DFT results

HSE gives the point defect Si_Al (next to 8 Al, 2 Sc and 2 Ti) in ScTiAl6 (P4/mmm, tetragonal) (1 of 24 replaced) a ΔE_sub of 0.50 eV. HISS predicts that V2ZnN (P63/mmc, hexagonal) has an electronic density of states near the Fermi level (within about 0.2 eV) of 0.470 states/eV per atom. DFT-LDA gives Cs2KRbCa4Bi4 (I4mm) a polycrystalline transverse sound velocity of 1.375 km s⁻¹ and an elastic-constant Debye temperature TD of 133.1 K. DFT-LDA gives a (100) film of CaBi2F8 (about 8 Å thick (on the ordered crystal's own axes), with H for the outermost F) a theoretical Eg (direct) of 3.048 eV. r2SCAN+D3(BJ) predicts that Mo2Se3Te (Pm, monoclinic) has an enthalpy of formation of -0.56 eV atom⁻¹. r2SCAN+D3(BJ) predicts that the point defect Hf_Zr (site 1 of 3) in Zr5P2Se4 (C2/m, monoclinic) (1 of 15 replaced) has an electronic density of states near the Fermi level (within about 0.4 eV) of 0.322 states/eV per atom. GGA-PBEsol predicts that a (100) slab of CoNi2Cu (I4/mmm, tetragonal) (3.5 Å thick) has a theoretical bandgap of 0.00 eV. rVV10 predicts that YTa7Se4 (Imm2, orthorhombic) (distant pair) has an electronic density of states near the Fermi level (within about 0.4 eV) of 0.522 states/eV per atom and an energy of the pair relative to the two isolated defects of -2.651 eV. PET-OMAD-S (machine-learned potential) gives TiRh5Ga4 (P4/mmm, tetragonal) (remark: without LO-TO splitting) a highest phonon wavenumber at q = 0 (without LO–TO splitting) of 290 cm^-1. PET-OMat-S (machine-learned potential) predicts that a (010) slab of Ti5MoC6 (C2/m, monoclinic) (9.1 Å thick) has a surface energy σ of 3.17 J m-2. HSE predicts that a (010) slab of La2PdNiCu (P21/m, monoclinic) (6.2 Å thick) (remark: doubtful: it includes the strain energy of another functional's geometry) has a surface energy σ of 1.04 J m-2. r²SCAN gives the point defect Mn_Ti in TiNbGaAl (Pmmm, orthorhombic) (1 of 8 replaced) an electronic density of states near the Fermi level (within about 0.4 eV) of 0.529 states/eV per atom, a spin polarization around the Fermi energy of 0.61 %, a M_tot per cell of 3.61 μ_B and a largest on-site spin moment of 3.663 μ_B.